{"compound": "silver bromide (110)/copper gallium diselenide (110) junction", "method": "r2SCAN+rVV10 with HSE06 band edges", "band offset VBM(AgBr) − VBM(CuGaSe2) [eV]": -0.969, "band offset CBM(AgBr) − CBM(CuGaSe2) [eV]": -0.388}